When a substitutional germanium impurity on a host site 2.3 Å below the stepped (321) face of molybdenum is calculated with BEEF-vdW on rescaled rev-vdW-DF2 geometries (remark: the same calculation in rev-vdW-DF2 missed its lab check on pure metals), the substitution energy (Ge taken from solid Ge, Mo returned to solid Mo) is 0.25 eV and the segregation energy (from the like site 4.0 Å deep, negative if this site is favored) is 0.09 eV.

We ran BEEF-vdW on rescaled rev-vdW-DF2 geometries on Si-terminated MnP-type RhSi(011) with one Si atom replaced by Br at a depth of 2.6 Å (axis convention b < a < c) (remark: the same calculation in rev-vdW-DF2 missed its lab check on pure metals) and found that its substitution energy (Br taken from gaseous HBr minus ½ H2, Si returned to solid Si) is 3.99 eV.

When the Si-terminated IrSi(011) slab with Ni substituted at one Si site 1.5 Å below the surface (axis convention b < a < c) is calculated with rev-vdW-DF2 (remark: this method missed its lab check on pure metals), the substitution energy (Ni taken from ferromagnetic solid Ni, Si returned to solid Si) is 2.32 eV and the segregation energy (from the like site 4.5 Å deep, negative if this site is favored) is -0.35 eV.

When I in place of one Cu atom 5.4 Å below the Cu(100) surface is calculated with RPBE on rescaled rev-vdW-DF2 geometries (remark: the same calculation in rev-vdW-DF2 missed its lab check on pure metals), the substitution energy (I taken from gaseous HI minus ½ H2, Cu returned to solid Cu) is 2.68 eV.

When Ti substituting for Nb in amorphous NbN (average over sites) is calculated with PBEsol on r2SCAN geometries (remark: not checked against measurements; a learned potential made the glass), the substitution energy (against bulk Ti and bulk Nb) is -1.00 eV.

We ran r2SCAN+rVV10 on rescaled rev-vdW-DF2 geometries on Si in place of one Mo atom 2.4 Å below the Si-terminated hexagonal MoSi2(10-11) surface (remark: the same calculation in rev-vdW-DF2 missed its lab check on pure metals) and found that its substitution energy (Si taken from solid Si, Mo returned to solid Mo) is 3.48 eV and its segregation energy (from the like site 4.6 Å deep, negative if this site is favored) is -1.09 eV.

When the Al-terminated Al₃Ti(110) slab with B substituted at one Al site 5.4 Å below the surface is calculated with rev-vdW-DF2 (remark: this method missed its lab check on pure metals), the substitution energy (B taken from gaseous BH3 minus 3/2 H2, Al returned to solid Al) is 0.88 eV.

We ran r2SCAN+rVV10 on rescaled rev-vdW-DF2 geometries on Ru in place of one Si atom in the top plane of the Ni/Si-terminated NiSi(111) surface (axes b < a < c, Ru relaxes off the site) (remark: the same calculation in rev-vdW-DF2 missed its lab check on pure metals; a whole plane shifted sideways, so it may depend on the slab's size; metastable, as a structure with a displaced host atom lies lower) and found that its substitution energy (Ru taken from solid Ru, Si returned to solid Si) is 1.82 eV and its segregation energy (from the like site 4.9 Å deep, negative if this site is favored) is -0.73 eV.

When Br in place of one Si atom in the top plane of the Si-terminated TaSi2(10-12) surface (Br relaxes off the site) is calculated with rev-vdW-DF2 (remark: this method missed its lab check on pure metals), the substitution energy (Br taken from gaseous HBr minus ½ H2, Si returned to solid Si) is -1.00 eV and the segregation energy (from the like site 4.2 Å deep, negative if this site is favored) is -4.23 eV.

We ran BEEF-vdW on rescaled rev-vdW-DF2 geometries on the Ge_Si defect in the topmost plane of the Si-terminated (021) surface of ZrSi₂ (axes c < a < b) (remark: the same calculation in rev-vdW-DF2 missed its lab check on pure metals) and found that its substitution energy (Ge taken from solid Ge, Si returned to solid Si) is -0.32 eV and its segregation energy (from the like site 5.6 Å deep, negative if this site is favored) is -0.57 eV.

We ran rev-vdW-DF2 on W-substituted θ-CuAl₂(001) (Al-terminated, one Al → W, site depth 2.3 Å) (remark: this method missed its lab check on pure metals) and found that its substitution energy (W taken from solid W, Al returned to solid Al) is 1.48 eV and its segregation energy (from the like site 4.7 Å deep, negative if this site is favored) is 0.24 eV.

When Br in place of one Si atom 1.4 Å below the Si-terminated NiSi2(111) surface (Br relaxes off the site) is calculated with BEEF-vdW on rescaled rev-vdW-DF2 geometries (remark: the same calculation in rev-vdW-DF2 missed its lab check on pure metals; metastable, as the impurity lies over 1 eV lower away from the site), the substitution energy (Br taken from gaseous HBr minus ½ H2, Si returned to solid Si) is 3.17 eV and the segregation energy (from the like site 4.6 Å deep, negative if this site is favored) is -0.24 eV.